DFT results

CoIrS4 (space group P2_1/c) by r²SCAN (remark: metallic, and in good metals electrons carry most of the heat) -> ratio of bulk to shear moduli (K/G) 1.41, longitudinal sound velocity 6.16 km s⁻¹, S-wave velocity VS 3.72 km s⁻¹, Debye sound velocity vD 4.12 km s⁻¹, Debye temp. 497 K, lower limit of lattice thermal conductivity 1.2 W/m·K
YZn3N3 (space group P63/mmc) by r²SCAN -> ratio of bulk to shear moduli (K/G) 1.76, longitudinal sound velocity 6.61 km s⁻¹, S-wave velocity VS 3.76 km s⁻¹, Debye sound velocity vD 4.18 km s⁻¹, Debye temp. 539 K, lower limit of lattice thermal conductivity 1.5 W/m·K